Calculated properties

surface reaction CHCCHCHCCH2C_ads → CHCCHCHC_ads + CH2C_ads over Ir(100) by RPBE//rev-vdW-DF2 (remark: not checked against measurements) => ΔrE for separately adsorbed species 0.14 eV
the reaction NH* + O* → OH* + N* on Rh(100) by RPBE//rev-vdW-DF2 (remark: not checked against measurements) => ΔrE for separately adsorbed species 0.03 eV